## Zn2GaSn (I-42d)
r2SCAN results
formation enthalpy: 0.11 eV atom⁻¹

## Sc2PtGe2 (P4/mbm)
r2SCAN results
calculated E_gap: 0.00 eV

## Pd2Cu3 (P4/mmm)
r2SCAN results
4d orbital population per Pd atom (occupied states): 9.5
DOS-weighted average of E − EF over occupied Pd 4d states: -2.57 eV
3d orbital population per Cu atom (occupied states): 9.8
DOS-weighted average of E − EF over occupied Cu 3d states: -2.33 eV

## NpNBr (R-3m)
r2SCAN+rVV10 shifted to the HSE06 gap results
calculated absorption onset energy minus bandgap: 0.00 eV
optical absorption edge at 10 μm⁻¹ (direct transitions only): 1.83 eV
α_direct at λ = 589 nm: 11 per μm
η_max of an ideal 0.5 μm thick solar cell (direct transitions only): 27.1 %